First-principles data

GaP (gallium(III) phosphide), V(Ga)-S(P) pair, charge -1, spin 1/2, about Cs symmetry, nucleus: P with 4 Ga at 2.36 to 2.41 Å, 3.98 Å from the atom with the most spin, mean of 2 alike | r2SCAN on HSE06 geometries (remark: the isotropic part lacks core polarization) | A_iso(³¹P): 42.2 MHz | anisotropic part of the ³¹P hyperfine tensor, (A∥ − a_iso)/2: 15.3 MHz
InP (indium(III) phosphide), Pt(In), charge +1, spin 1, about Cs symmetry, nucleus: P with 1 Pt at 2.35 Å and 3 In at 2.59 to 2.63 Å, 2.35 Å from the atom with the most spin, mean of 2 alike | r2SCAN on HSE06 geometries (remark: the ground state is unsure; the isotropic part lacks core polarization) | A_iso(³¹P): 91.9 MHz | anisotropic part of the ³¹P hyperfine tensor, (A∥ − a_iso)/2: 23.5 MHz